First-principles data

When the gas-phase reaction AgCl(PEt3) → AgCl + PEt3 is calculated with PBE0-D3(BJ), the r(Ag-P), leaving ligand, reactant geometry is 2.324 Å, the cumulative Wiberg-Mayer bond order of the leaving ligand to the remaining fragment is 0.50, the relaxed force constant of the dissociating bond is 138 N/m, the Bader fragment charge of the leaving ligand before dissociation is 0.34 e and the vertical electronic dissociation energy (unrelaxed fragments) is 210 kJ mol⁻¹.